First-principles data

gas-phase reaction SiF3(OEt) → SiF3(OH) + C2H4; PBE0-D3(BJ) (remark: not checked against measurements); reaction enthalpy ΔHr at T = 298 K 69.4 kJ/mol; ΔS of reaction at T = 298 K and p = 1 bar 157 J/(mol K)
formation of PtHCl3(CO)2 from PtCl2(CO)2 and HCl by gas-phase oxidative addition; CCSD(T)//ωB97X-D3(BJ) (remark: the same calculation in ωB97M-V missed its lab check on transition metals' reaction enthalpies); enthalpy change of the reaction at 298 K 111.0 kJ/mol